DFT results

r²SCAN+rVV10 gives a free-standing (-101) slab of monoclinic (P21/c) ZrO2 with 8 cation layers (2×1 cell, bare) (remark: not checked against measurements) a surface formation energy (mean of both faces) of 1.7 J/m², an energy difference E − E_m (m: bulk monoclinic P21/c phase) of 456.5 meV per cation and a magnitude of the vacuum-level offset between the two faces of 0.00 eV.

LDA on r²SCAN+rVV10 geometries gives a vacuum-separated Hf0.5Zr0.5O2 (110) slab containing 6 cation planes and constructed from the tetragonal structure (space group P42/nmc) (indexed on a 3.6 × 3.6 × 5.2 Å cell, Hf and Zr in alternate planes, with 1 H2O taken up on each face per 26 Å² cell) (remark: the same calculation in r2SCAN+rVV10 missed its lab check; it may have no barrier to the lower form; only metastable) a surface formation energy (mean of both faces, relative to the crystal and free H2O at 0 K) of 0.7 J/m² and a binding energy per adsorbed H2O relative to the pristine film (negative for favorable binding) of -2.456 eV.